Computed values

DFT-HSE06 run on Cu₃SbSe₄ [Pmn2₁] finished: near-Fermi-level density of states (DOS, window half-width ≈ 0.4 eV) = 0.087 states/eV per atom
vdW-DF-C09 run on VNiGa [P6̄m2], gallium-site lead, 1 in 12 finished: near-Fermi-level density of states (DOS, window half-width ≈ 0.4 eV) = 1.025 states/eV per atom
DFT-r2SCAN run on Hf₄AlC₂Te [P6̄m2], neutral hafnium vacancy defect (site 1 of 2), 32-atom cell finished: near-Fermi-level density of states (DOS, window half-width ≈ 0.4 eV) = 0.296 states/eV per atom
DFT-PBEsol run on TiCu₂Al₄ [R3m] finished: near-Fermi-level density of states (DOS, window half-width ≈ 0.4 eV) = 0.513 states/eV per atom
DFT-HSE06 run on Au₂CuSn [R3m], gold-site zinc (11-fold site), 12.5% Zn finished: near-Fermi-level density of states (DOS, window half-width ≈ 0.4 eV) = 0.282 states/eV per atom
DFT-PBEsol run on Fe₂CoNi₃ [Cmmm], neutral cobalt antisite on the nickel site (next to 2 Co, 6 Fe and 4 Ni), 36-atom cell finished: near-Fermi-level density of states (DOS, window half-width ≈ 0.4 eV) = 0.844 states/eV per atom, spin polarization near E_F = -46.44 %, total spin magnetic moment of the cell = 54.16 μ_B, largest local spin magnetic moment μ_spin = 2.699 μ_B
r²SCAN-L run on Mo₄AlGeC₂ [P6̄m2], germanium-site gallium, 1 in 4 finished: near-Fermi-level density of states (DOS, window half-width ≈ 0.4 eV) = 0.595 states/eV per atom
DFT (LDA) run on Co [Fm3̄m], substitutional calcium impurity, 1 in 27 finished: near-Fermi-level density of states (DOS, window half-width ≈ 0.4 eV) = 1.220 states/eV per atom, spin polarization near E_F = -48.05 %, largest local spin magnetic moment μ_spin = 1.583 μ_B
mBEEF run on ScTe3, sheet finished: near-Fermi-level density of states (DOS, window half-width ≈ 0.4 eV) = 0.243 states/eV per atom
DFT (LDA) run on ZrCoZn4 [Pmma] finished: near-Fermi-level density of states (DOS, window half-width ≈ 0.4 eV) = 0.519 states/eV per atom
DFT-HSE06 run on La₃CoAl₃Sn₂ [P31m], neutral lanthanum vacancy defect, 27-atom cell finished: near-Fermi-level density of states (DOS, window half-width ≈ 0.4 eV) = 0.337 states/eV per atom
r²SCAN+rVV10 run on VCo₂Si₃ [R3m], cobalt-site manganese (next to 5 Si and 3 V), 1 in 8 finished: near-Fermi-level density of states (DOS, window half-width ≈ 0.4 eV) = 0.591 states/eV per atom
r²SCAN-L run on NbRuPt₂ [P4/mmm], platinum-site copper, 12.5% Cu finished: near-Fermi-level density of states (DOS, window half-width ≈ 0.4 eV) = 0.539 states/eV per atom
vdW-DF3-opt2 run on NbSi [P2₁3], niobium-site vanadium, 1 in 16 finished: near-Fermi-level density of states (DOS, window half-width ≈ 0.4 eV) = 0.528 states/eV per atom
r²SCAN+rVV10 run on RuIrCo [I4mm], ruthenium-site indium, 1 in 9 finished: near-Fermi-level density of states (DOS, window half-width ≈ 0.4 eV) = 1.062 states/eV per atom, spin polarization near E_F = -14.51 %, largest local spin magnetic moment μ_spin = 1.854 μ_B
DFT-r2SCAN run on Pt3Ag2 [P-3m1], Fe substituting for Pt (next to 3 Ag and 9 Pt), 1 in 21 finished: near-Fermi-level density of states (DOS, window half-width ≈ 0.4 eV) = 0.651 states/eV per atom, spin polarization near E_F = -7.04 %, total spin magnetic moment of the cell = 5.089 μ_B, largest local spin magnetic moment μ_spin = 3.630 μ_B